First-principles data

According to G₀W₀@r²SCAN, before the exciton, SrCaO2 in I41/amd has a calculated band gap by G0W0, before the exciton of 5.98 eV.
According to G₀W₀@r²SCAN, before the exciton, tetragonal γ-LiAlO2 has a calculated band gap by G0W0, before the exciton of 8.24 eV.
According to G₀W₀@r²SCAN, before the exciton, AlBO3 in C2/c has a calculated band gap by G0W0, before the exciton of 10.14 eV.
According to G₀W₀@r²SCAN, before the exciton, LiLa2TaO6 in C2/m has a calculated band gap by G0W0, before the exciton of 6.00 eV.
At the G₀W₀@r²SCAN, before the exciton level, BaSi5PN9 in Cm shows a calculated band gap by G0W0, before the exciton of 6.02 eV.
According to G₀W₀@r²SCAN, before the exciton, CsB3O5 in Cc has a calculated band gap by G0W0, before the exciton of 8.49 eV.
According to G₀W₀@r²SCAN, before the exciton, LiSrP in P63/mmc has a calculated band gap by G0W0, before the exciton of 2.54 eV.
According to G₀W₀@r²SCAN, before the exciton, MgMoO4 in F-43m has a calculated band gap by G0W0, before the exciton of 8.11 eV.
At the G₀W₀@r²SCAN, before the exciton level, YH2Br in P21/m shows a calculated band gap by G0W0, before the exciton of 4.40 eV.
According to G₀W₀@r²SCAN, before the exciton, Cs3AlO3 in P21/c has a calculated band gap by G0W0, before the exciton of 4.89 eV.
According to G₀W₀@r²SCAN, before the exciton, BeVO2(AsO4) in P1 has a calculated band gap by G0W0, before the exciton of 5.92 eV.
According to G₀W₀@r²SCAN, before the exciton, K2LiAlH6 in R-3m has a calculated band gap by G0W0, before the exciton of 5.33 eV.
According to G₀W₀@r²SCAN, before the exciton, double perovskite Cs2AgInBr6 in Fm-3m has a calculated band gap by G0W0, before the exciton of 1.78 eV.
At the G₀W₀@r²SCAN, before the exciton level, Li2CaGeO4 in I-42m shows a calculated band gap by G0W0, before the exciton of 7.33 eV.
At the G₀W₀@r²SCAN, before the exciton level, KInBr2 in Pnma shows a calculated band gap by G0W0, before the exciton of 4.12 eV.
At the G₀W₀@r²SCAN, before the exciton level, BaAlSiH in P3m1 shows a calculated band gap by G0W0, before the exciton of 1.33 eV.